Computed values

| formula | symmetry | case | theory | surface energy σ [J m⁻²] |
|---|---|---|---|---|
| ordered In0.2Al0.8N(100) surface | I-4 | slab thickness = 14.2 Å | HSE | 3.59 |